We ran DFT-PBEsol on CoRu3Si8 (Pmmm) (on the lattice of CoNi3Si8) and found that its avg. NN distance rNN is 2.272 Å and its average Ru-site bond length (8 nearest neighbors) is 2.356 Å. When Mg3Al2N4 (C2/c) (-2.25% biaxial strain in the (010) plane, other dimensions held) is calculated with DFT-PBEsol, the avg. NN distance rNN is 1.949 Å, the shortest N–neighbor distance in the first coordination shell is 1.839 Å and the longest N–neighbour distance in the first coordination sphere is 2.279 Å.